Computed values

formula; case; theory; remark; minimum E_seg with respect to an equivalent bulk NiSi site (negative if bound) [eV]
MnP-type NiSi (101) twin boundary with Mn in place of Si; solute coverage of 0.99 nm⁻²; RPBE; "not checked against measurements; a lower structure may exist"; -0.36